Task: estimate the r2SCAN ΔSCF result for an N atom (bonded to 6 Ti at 2.07 to 2.15 Å; 3.0 Å from the defect's centre; 2.2 Å into the electrode from the electrode's other outer plane) at O on N's site (4.3 Å into the electrode from the electrode's outer plane) in a stack of TiN(001)/a-ZrO₂/TiN(001) stack with 5.2 extra O atoms per nm² (remark: atoms' shifts narrowly missed their lab check; one small model of the interface).
Answer: XPS binding-energy shift of N 1s from the same atom's defect-free value 0.13 eV

Task: estimate the harmonic transition-state theory on r2SCAN+rVV10//rev-vdW-DF2 result for the bond scission of adsorbed CH₂N that gives HCN* and H* on platinum (111) (remark: the same calculation in rev-vdW-DF2 missed its lab check on barriers).
Answer: log10(k_f/s⁻¹) at 200 °C 2.1, log10(k_f/s⁻¹) at 300 °C 4.1, log10(k_f/s⁻¹) at 400 °C 5.5 and log₁₀(k_−1/s⁻¹), reverse step, per site with θ = 1 for each reacting adsorbate, T = 300 °C 3.9

Q: What does r²SCAN give for the point defect Sᵢ in alpha-quartz GeO₂ (space group P3₁21, no. 152) (in the most stable geometry along its diffusion pathway) (remark: a rival form or path lies close; not checked against measurements)?
A: The relaxation volume ΔV_rel of the 0 charge state is 28.6 Å³.

Q: What does HISS give for Zr on Y's site in cubic Y2O3 (space group Ia-3) (on the Y site with 6 O neighbours at a mean 2.28 Å, net spin 1 μB at charge 0 and 0 μB at charge -1, in a metastable form at charge -1) (remark: a lower electronic state was found; such barriers missed their lab check, and real ones can be far lower)?
A: The classical barrier for electron capture at charge state 0 (configuration-coordinate diagram) is 0.22 eV and the Marcus barrier for conduction-band electron capture by the 0 charge state is 0.19 eV.

Q: What does r2SCAN molecular dynamics give for the Ga primary knock-on atom (PKA) in GaSb (space group F4̄3m, no. 216) (PKA coordinated by 4 Sb, 144-atom supercell, 0 K, recoil direction [-1 -0.72 0.65], 11° from the direction to a bonded neighbor, impact parameter 0.5 Å with the Sb atom 2.6 Å ahead) (remark: not checked against measurements; the pseudopotentials are a few % off in the closest collision)?
A: The E_d (any lasting lattice damage) is 15.0 eV and the minimum recoil energy to create a vacancy–interstitial pair of either the recoiling atom or another atom is 15.0 eV.

Q: What does RPBE//r2SCAN+rVV10 give for the ligand transfer F* + AlCl(CH3)2 → Cl* + AlF(CH3)2, which hands Cl to a top In atom (originally bonded to 6 F; already with 2 Cl in place of as many F) on InF3(01-12) (1.17 nm² cell) (remark: not checked against measurements; the ligand ends on another atom)?
A: The E_rxn, isolated reactants to isolated products is -0.04 eV.

Task: estimate the GGA-PBEsol result for polar orthorhombic (Pca21) HfO2 with Be on 3.12% of the cation sites and compensating vacancies on 1.56% of the O sites ((001) film at 0% biaxial strain, one quasi-random Hf31BeO63 cell, uniform polarization reversal with oxygen crossing the cation planes, through Pbcm) (remark: not checked against measurements).
Answer: energy barrier for polarization reversal 170.3 meV per formula unit, energy difference between the reversed and initial states at fixed dopant positions 13.6 meV per formula unit and c-axis spontaneous polarization, half the polarization change on switching 70.3 μC cm⁻²

Task: estimate the HSE06 result for Va(As)-Ga(As) in ZB GaAs (total magnetic moment 1 μB for q = -2 and 0 μB for q = -3, metastable configuration at q = -2) (remark: one charge is never the lowest (negative U); the same atoms are lower as another defect).
Answer: generalized coordinate change ΔQ, charge states -2/-3 2.91 amu^½ Å and maximum ionic displacement between the -2 and -3 charge states 0.15 angstrom

Task: estimate the rev-vdW-DF2 result for the band of the Ge-H stretch of GeH bonded to three Si (one mode per cell) at the reacting site after the step SnH4(g) → SnH3* + H* (at neighbouring atoms of two dimers in one row (bare Ge and bare Ge)) on clean (2 × 1) Si(001) surface (2.4 nm² supercell) (remark: not checked against measurements; the product may have lower forms).
Answer: infrared band strength per cell for out-of-plane polarisation 18 km/mol

Q: What does PBE0-D3(BJ)/SMD//B3LYP-D4 give for the aqueous oxidation of the Al-P bond of Al(OH)2(H2O)-PH2 (a cluster model of AlP) by H2O2 (3 further explicit waters, etchant at 1 mol/L, multistep oxidation) (remark: this method missed its lab check; B3LYP-D4 and ωB97M-V disagree, so the saddle may be misplaced; the metal has fewer neighbors than in many solids, so may react far more easily than its film; the metal may hold too few waters; ωB97M-V's barriers on metals are below measured ones)?
A: The Gibbs free energy barrier at 25 °C (largest rise from the reactants or any preceding minimum) is 55.2 kJ/mol and the log10 of the per-bond transition state theory rate in s⁻¹ at 25 °C in 1 M etchant is 3.1.

Task: estimate the r2SCAN+rVV10 result for Ta_3 supported on β-Si₃N₄ (101̄0) with 4.5 NH₂ per nm² and 4.5 NH per nm² (most stable 3D or vertical isomer) (remark: may include a change of the surface itself).
Answer: min. d(Ta–Ta), intracluster 2.41 angstrom, shortest adsorbate–N(surface) distance 2.26 angstrom, Q_Bader of the cluster 0.29 e, μ_spin(cluster), Hirshfeld 2.5 μB and E_adh (vs. isolated cluster at its as-adsorbed geometry, positive if bound) 3.60 eV

Q: What does DD-r2SCAN give for Ta(Hf)-Si(Hf) in polar orthorhombic HfO₂ (space group Pca2₁, no. 29) (most stable configuration of each charge state) (remark: not checked against measurements)?
A: The lowest diagonal component of the elastic dipole tensor in its principal axes, for charge state +1 and a Fermi level at the valence band edge (positive if it swells the crystal) is -16.1 eV, the intermediate principal component of the defect elastic dipole in charge state +1, Fermi energy at the valence-band maximum, positive for a defect that expands the host is -4.6 eV and the most positive principal value of the elastic dipole tensor for charge state +1, Fermi level pinned at the VBM (positive for an expansive defect) is 6.9 eV.

Task: estimate the HSE06-D3(BJ)//r2SCAN+rVV10 result for the etch step (*NH)2(*O)SiF + HF(g) + NH3(g) → (*NH)2SiF2 + *OH + NH3(g) (HF breaking the Si-O back bond, with NH3 as the proton's relay; NH in place of two of the site's O neighbours) on OH-terminated SiO₂(101) (α-cristobalite, single silanols, 4.9 OH nm⁻²) (1.63 nm² supercell) (remark: r2SCAN+rVV10 missed its lab check on barriers; a higher saddle may lie on the way; the products lie above the transition state; the saddle covers only a later part of the step).
Answer: E_TS (relative to separated reactants) -0.31 eV

Task: estimate the GGA-PBEsol result for ZrN (space group Fm3̄m, no. 225) ((110)[11̄0] shear test under a steady hydrostatic tensile preload of 2 GPa, otherwise free to deform, stress and strain zeroed after preloading).
Answer: shear component of the Cauchy stress at an imposed shear strain of 1.4% 3.05 GPa, shear component of the Cauchy stress at an imposed shear strain of 3.5% 7.66 GPa, shear component of the Cauchy stress at an imposed shear strain of 7% 15.1 GPa and shear component of the Cauchy stress at an imposed shear strain of 10.5% 21.4 GPa

Q: What does r²SCAN give for interstitial H in amorphous In-Y oxide (In:Y = 5:1) (charge +1, as a hydroxyl whose O is bonded to In at 2.13 Å, Y at 2.43 Å, In at 2.44 Å, with the next O 1.81 Å from H) (remark: a learned potential made the glass; this method's wavenumbers just missed their lab check)?
A: The O-H stretching frequency in the harmonic approximation is 3362 1/cm, the r(O–H) is 0.982 angstrom and the net Bader charge of H is 0.59 e.

Task: estimate the r2SCAN on HSE06 geometries result for the point defect Rhᵢ in α-Al₂O₃ (charge +1, spin 1, about S6 symmetry, nucleus: Al with 6 O at 1.83 to 1.98 Å, 3.7 Å from the atom with the most spin, mean of 6 alike).
Answer: aluminum-27 nuclear quadrupole coupling eQV_zz/h -3.59 MHz and atomic spin population (Voronoi partitioning) 0.003 electrons